Simulation summary

[DFT-PBE] TiVC2 (#166), neutral carbon interstitial (C_i), supercell size: 28 atoms: D(E) averaged from about 0.4 eV below to about 0.4 eV above EF = 0.366 states/eV per atom
[DFT-PBEsol] L10 NiPt (P4/mmm) (remark: doubtful: the cell and its end members may not have kept one structure): ΔE_mix vs. Fm-3m Ni and Fm-3m Pt = -88.63 meV/atom
[DFT-PBEsol] fluorite CdF2 (Fm-3m), (111) surface, 15.8 Å film (remark: doubtful: it includes the strain energy of another functional's geometry): surface energy γ = 0.45 J m⁻²
[HSE06@PBE] ordered WS0.5Se1.5 (#12), 2D form, 1L (remark: doubtful): VBM depth below vacuum = 5.26 eV
[DFT (r2SCAN)] ZnGeN2(11-20) surface (#160), 8.1 Å thick film: surface energy γ = 1.35 J m⁻²
[hybrid DFT (HSE06)] Si3GeC2 (Cc), (010) surface, 15.2 Å film: calculated band gap = 0.34 eV
[HSE06@PBE] 2H-CdI2, 2D form, 1L: conduction band minimum below the vacuum level = 3.56 eV
[LDA+U] Pb2ZrTiO6 (#99): V/N = 13.0 Å3/atom